cubic ordered Ba$_{0.5}$Sr$_{0.5}$TiO$_{3}$ (space group Fm$\bar{3}$m); r2SCAN; cell volume per atom: 12.3 Å³ per atom
orthorhombic ordered K$_{0.5}$Rb$_{0.5}$MgAgTe$_{2}$ (space group C222); SevenNet-l3i5+D3(BJ) (machine-learned potential); transverse acoustic velocity v$_{T}$ in polycrystalline form: 1.332 km s⁻¹; elastic Debye temperature θ$_{D}$: 143.0 K